Computed values

Q: What does DFT-PBE give for TaP2 (C2/m)?
A: The mean nearest-neighbour (NN) distance of phosphorus for a coordination number of 6 is 2.625 Å.